Simulation summary

| Compound | Symmetry | Theory | Result |
|---|---|---|---|
| orthorhombic K4BiH | #63 | r2SCAN+rVV10 | distance to the next valence band 0.00 eV |
| GdSeAt | Pmmn | r2SCAN+rVV10 | electron mass (along b) 3.6 m_e; electron mass (along a) 4.0 m_e; electron mass (along c) 25 m_e |
| orthorhombic Sc6Mg5Ga | #65 | r2SCAN | states at the Fermi level 0.92 per eV per atom |
| trigonal CeUVO6 | #163 | HSE06 | calculated least direct gap 2.02 eV |